Simulation summary

* AuMn2C in P63/mmc, no. 194: r2SCAN meta-GGA color coordinate L* 78, CIELAB a* (+ red, − green) 4, color parameter b* 6, C*ab 7
* Mo8WV3 in Immm, no. 71: r2SCAN meta-GGA color coordinate L* 81, CIELAB a* (+ red, − green) -1, color parameter b* 0.00, C*ab 1
* Al4RhCo3 in P4/mmm, no. 123: r2SCAN meta-GGA color coordinate L* 74, CIELAB a* (+ red, − green) -1, color parameter b* 5, C*ab 6
* Y2Ni4Zn5 in Fmmm: r2SCAN meta-GGA color coordinate L* 77, CIELAB a* (+ red, − green) 4, color parameter b* -2, C*ab 4
* LaMgIr in P-62m: r2SCAN meta-GGA color coordinate L* 78, CIELAB a* (+ red, − green) -1, color parameter b* 0.00, C*ab 1
* Zn8Mg3Sc in P3m1, no. 156: r2SCAN meta-GGA color coordinate L* 85, CIELAB a* (+ red, − green) 1, color parameter b* -2, C*ab 2
* IrNi6Mo2 in Fmmm, no. 69: r2SCAN meta-GGA color coordinate L* 84, CIELAB a* (+ red, − green) 0.00, color parameter b* -1, C*ab 1
* Ga2Au4Sc3 in C2/m, no. 12: r2SCAN meta-GGA color coordinate L* 75, CIELAB a* (+ red, − green) 0.00, color parameter b* 3, C*ab 3
* Sc6OsTe2 in P-62m: r2SCAN meta-GGA color coordinate L* 71, CIELAB a* (+ red, − green) 12, color parameter b* 2, C*ab 12
* Mo2MgSi2 in P4/mbm, no. 127: r2SCAN meta-GGA color coordinate L* 76, CIELAB a* (+ red, − green) 1, color parameter b* 4, C*ab 4
* GaCo4Fe3 in P4/mmm, no. 123: r2SCAN meta-GGA color coordinate L* 80, CIELAB a* (+ red, − green) 0.00, color parameter b* 4, C*ab 4
* TaHg2F6 in Cmmm, no. 65: r2SCAN+rVV10 color coordinate L* 68, CIELAB a* (+ red, − green) 0.00, color parameter b* 2, C*ab 2
* InAg2Ba2 in C2/m, no. 12: r2SCAN meta-GGA color coordinate L* 80, CIELAB a* (+ red, − green) -4, color parameter b* 6, C*ab 7
* TaMoSb in P4/nmm: r2SCAN+rVV10 color coordinate L* 79, CIELAB a* (+ red, − green) -1, color parameter b* 8, C*ab 8
* CuPt-type AgPt: r2SCAN meta-GGA color coordinate L* 82, CIELAB a* (+ red, − green) 2, color parameter b* 8, C*ab 8
* MgPtAl4 in Cmcm: r2SCAN meta-GGA color coordinate L* 87, CIELAB a* (+ red, − green) -2, color parameter b* 1, C*ab 2
* In5Au4Sr in C2/m, no. 12: r2SCAN meta-GGA color coordinate L* 86, CIELAB a* (+ red, − green) -2, color parameter b* 3, C*ab 4
* AuNb2Ti in P4mm, no. 99: r2SCAN meta-GGA color coordinate L* 81, CIELAB a* (+ red, − green) 0.00, color parameter b* 6, C*ab 6
* SnY4Te3 in I4/mmm, no. 139: r2SCAN+rVV10 color coordinate L* 65, CIELAB a* (+ red, − green) -2, color parameter b* 3, C*ab 3
* Ru2InSn in Fm-3m: r2SCAN meta-GGA color coordinate L* 76, CIELAB a* (+ red, − green) -3, color parameter b* 10, C*ab 11
* La4Rh2Pd in I-42d: r2SCAN meta-GGA color coordinate L* 77, CIELAB a* (+ red, − green) -1, color parameter b* 2, C*ab 2
* PdCuSe4 in P2/c, no. 13: r2SCAN meta-GGA color coordinate L* 75, CIELAB a* (+ red, − green) 0.00, color parameter b* -2, C*ab 2
* Y4PdAl3 in P4/mmm: r2SCAN meta-GGA color coordinate L* 81, CIELAB a* (+ red, − green) 1, color parameter b* 4, C*ab 4
* Au6PdCa in P4/mmm, no. 123: r2SCAN meta-GGA color coordinate L* 79, CIELAB a* (+ red, − green) 4, color parameter b* 4, C*ab 6